First-principles data

When the HfO2 (001) (Pbca)/tetragonal ZnP2 (001) interface is calculated with r²SCAN+rVV10 with HSE06 band edges, the valence offset (film less substrate) is -3.28 eV and the conduction offset (film less substrate) is 0.605 eV.
When the scheelite CaWO4 (001)/monoclinic Y2MoO6 (010) interface is calculated with r²SCAN+rVV10 with HSE06 band edges, the valence offset (film less substrate) is -0.695 eV and the conduction offset (film less substrate) is 1.55 eV.
We ran r²SCAN+rVV10 with HSE06 band edges on the rhombohedral AlF3 (11-20)/orthorhombic BaZnF4 (010) interface and found that its valence offset (film less substrate) is -0.542 eV and its conduction offset (film less substrate) is 3.04 eV.
When the hexagonal PbI2 (0001) [4H polytype]/orthorhombic PbCl2 (001) interface is calculated with r²SCAN+rVV10 with HSE06 band edges, the valence offset (film less substrate) is 0.640 eV and the conduction offset (film less substrate) is -1.42 eV.
We ran r²SCAN+rVV10 with HSE06 band edges on the cubic SrF2 (110)/tetragonal InGaP2 (100) [zincblende (110)] interface and found that its valence offset (film less substrate) is -5.43 eV and its conduction offset (film less substrate) is 1.86 eV.
We ran r²SCAN+rVV10 with HSE06 band edges on Cmcm TlI(010) on 4H SiC(10-10) and found that its valence offset (film less substrate) is 0.516 eV and its conduction offset (film less substrate) is -0.376 eV.
We ran r²SCAN+rVV10 with HSE06 band edges on the tetragonal SnO2 (110)/tetragonal BaS3 (100) interface, lattice match 2 and found that its valence offset (film less substrate) is -2.11 eV and its conduction offset (film less substrate) is -1.71 eV.
We ran r²SCAN+rVV10 with HSE06 band edges on the hexagonal BN (0001)/rhombohedral Al4C3 (0001) interface and found that its valence offset (film less substrate) is -2.36 eV and its conduction offset (film less substrate) is 1.01 eV.